First-principles data

ScCrAsO6 in P42nm was studied in r2SCAN+U, where its electron effective mass in the ab plane equals 6.3 m_e and its m_e* along c equals 6.9 m_e.